First-principles data

Q: What does ωB97X-D3(BJ) give for gaseous PhNO2⁻ (doublet, anion of: nitrobenzene)?
A: The Hirshfeld charge on each O atom is -0.37 e, the Hirshfeld charge on the N atom is 0.07 e, the Hirshfeld charge on the C atom that bears no H is -0.03 e, the least positive Hirshfeld charge on one CH group is -0.09 e, the most positive Hirshfeld charge on one CH group is -0.05 e and the Hirshfeld spin population on each O atom is 0.20.

Q: What does ωB97X-D3(BJ) give for gaseous OAc⁺ (singlet, rearranged, cation of: the neutral radical of the acetato ligand)?
A: The Hirshfeld charge on each O atom is 0.01 e.